When Y4CuZn2Al (No. 166) is calculated with DFT (r2SCAN), the intrinsic resistivity at 300 K is 55.3 μΩ-cm.
When LaPtCu4 (No. 187) (lattice fixed to that of SrPtCu4) is calculated with DFT (r2SCAN), the intrinsic resistivity at 300 K is 22.2 μΩ-cm.
When CaHfPt2 (No. 123) is calculated with DFT (r2SCAN), the intrinsic resistivity at 300 K is 14.3 μΩ-cm.
We ran DFT (PBEsol) on Zr3IrCoNiAl3 (No. 174) and found that its intrinsic resistivity at 300 K is 42.2 μΩ-cm.
We ran DFT (PBEsol) on HfGeAs (No. 129) and found that its intrinsic resistivity at 300 K is 18.5 μΩ-cm.
We ran DFT (PBEsol) on SrLaAgAl (No. 216) (lattice fixed to that of SrLaAgSn) and found that its intrinsic resistivity at 300 K is 52.2 μΩ-cm.
We ran DFT (r2SCAN) on ZrNbAlC (No. 187) and found that its intrinsic resistivity at 300 K is 39.8 μΩ-cm.
We ran DFT (r2SCAN) on Mg2ScSn (No. 123) and found that its intrinsic resistivity at 300 K is 10.1 μΩ-cm.